Simulation summary

t-HfO₂ (100) slab in vacuum (P42/nmc, 8 cation layers), hkl in the 3.6 × 3.6 × 5.2 Å cell setting, 4 H₂O/37 Å² adsorbed on each face by PBEsol on r²SCAN+rVV10 geometries (remark: the same calculation in r2SCAN+rVV10 missed its lab check; it may have no barrier to the lower form; rough, as the bare film leaves this phase; only metastable) -> total-energy change on adsorption per H₂O added to the pristine slab (negative if stabilizing) -1.050 eV
a free-standing (001) film of 6 cation layers cut from polar orthorhombic (Pca21) ZrO2, polar axis c, with 3 H2O taken up on each face per 27 Å² cell, faces named by its polarization as cut by one-shot HSE06 on r²SCAN+rVV10 orbitals and geometries (remark: the same calculation in r2SCAN+rVV10 missed its lab check; the film left that phase as it relaxed, and what it became depends on the search; rough, as the bare film leaves this phase) -> total-energy change on adsorption per H₂O added to the pristine slab (negative if stabilizing) -1.043 eV